Compound  Case  Method  Remark  Result
N on O's site near the interface of amorphous HfO2 on amorphous In3GaZn2O8  0.5 Å into the amorphous In3GaZn2O8 from interface 1  DFT-r2SCAN  one site in one model; a metastable level in HSE06; the glass itself may hold the carrier; the same calculation in HSE06 missed its lab check  transition level above valence band of amorphous In3GaZn2O8 (+1/0) 0.14 eV
N_O defect near the interface between amorphous Al₂O₃ and the amorphous In₃GaZn₂O₈ beneath it  6.9 angstroms inside the In₃GaZn₂O₈ (amorphous) from interface 1  HISS  one site in one model; includes a wider rearrangement of the stack; the same calculation in HSE06 missed its lab check  transition level above valence band of amorphous In3GaZn2O8 (+5/+3) 2.04 eV